- Zn8SnMgO10 (P-4, tetragonal): SevenNet-l3i5 (machine-learned potential) bulk modulus 116 GPa
- TaAgCu2S2Te2 (P2, monoclinic): PET-OMat-S (machine-learned potential) bulk modulus 30 GPa
- tungsten trioxide (WO3) (Cmcm, orthorhombic): DFT (r2SCAN) bulk modulus 159 GPa; vs observed: WO3 (P21/c): bulk modulus = 27 GPa
- ordered Cd0.5Hg0.5Te (P-4m2, tetragonal): Stillinger-Weber (force field) bulk modulus 42 GPa
- PtIrGe2 (Pmc2_1, orthorhombic): PET-MAD-S 1.6 (machine-learned potential) bulk modulus 143 GPa
- BaSrZrTiO6 (F-43m): rigid-ion Morse (force field) bulk modulus 171 GPa
- TaAsO5 (P4/nmm, tetragonal): DFT-PBE bulk modulus 121 GPa
- Ti2CoFe (Fm-3m, cubic): DFT (r2SCAN) (remark: doubtful) bulk modulus 151 GPa
- fcc cobalt: MACE-MPA-0 (machine-learned potential) bulk modulus 206 GPa; vs observed: bulk modulus = 187 GPa (fcc)
- SnSiO4 (Pmmm): SevenNet-0+D3(BJ) (machine-learned potential) bulk modulus 226 GPa
- ordered GaTe0.25Se0.25S0.5 (P3m1, trigonal): PET-OMat-S+D3(BJ) (machine-learned potential) bulk modulus 31 GPa
- ordered AlAs0.25P0.75 (P-43m, cubic): DFT (LDA) bulk modulus 84 GPa
- Ta2ScYO8 (P2, monoclinic): SevenNet-0+D3(BJ) (machine-learned potential) bulk modulus 133 GPa
- AlGa5P3Sb3 (P3m1, trigonal): PET-OMat-S (machine-learned potential) bulk modulus 56 GPa
- ordered Cd0.4Zn0.6S0.8Se0.2 (R3m, rhombohedral): PET-OMat-S (machine-learned potential) bulk modulus 58 GPa
- MoHfN2 (P-6m2, hexagonal): DFT-PBEsol bulk modulus 263 GPa